r2SCAN+rVV10 with independent particles and HSE06's gap, at long wavelengths run on rubidium palladium sulfide Rb2PdS6 in P42/m, #84, gap: HSE06, wavelength: 589, thickness: 500 finished: n(0) (IPA) = 2.34, IPA birefringence Δn(0) in the static limit = 0.096